Calculated properties

r²SCAN gives monoclinic ordered In0.25Ga0.75Te0.25Se0.5S0.25 in Pm, No. 6 (remark: doubtful: it includes the strain energy of another functional's geometry) an energy of mixing from In4TeSe2S and Ga4TeSe2S in the Pm structure of 27.16 meV/atom.